compound & symmetry & case & method & ionization energy [eV] \\
\hline
CuAu-ordered InAlAs2 & P-4m2 & (100) surface, ending in AlAs over InAs, from the bulk band edges & r2SCAN+rVV10 & 5.35 \\
hexagonal BaAl2O4 & P63 & (0001) surface, ending in Ba3O3 over BaO, from the bulk band edges & r2SCAN meta-GGA & 4.97 \\
BaB4O7 & Pnma & (001) surface, ending in 4 O over BaB4O3, from the bulk band edges & HSE06 hybrid DFT & 7.81 \\
tetragonal Ca₄BiSbO & I4mm & (101) surface plane, terminated by half a plane of CaO, with Ca beneath, from the bulk band edges & HSE06 hybrid DFT & 2.98 \\
tetragonal SrAgSeF & P4/nmm & (101) surface plane, Sr-terminated, with AgF beneath, from the bulk band edges & HSE06 hybrid DFT & 3.76 \\
triclinic Ca₅(AsO₄)₃F & P1̄ & (101) surface plane, terminated by half a plane of O, with Ca, half a plane of O and O beneath, from the bulk band edges & r2SCAN meta-GGA & 6.78 \\
triclinic SnSO₄ & P1̄ & (001) surface plane, terminated by half a plane of O, with S beneath, from the bulk band edges & r2SCAN+rVV10 & 6.62 \\
orthorhombic ZnAs & Pbca & (100) surface plane, As-terminated, with Zn beneath, from the bulk band edges & HSE06 hybrid DFT & 5.19 \\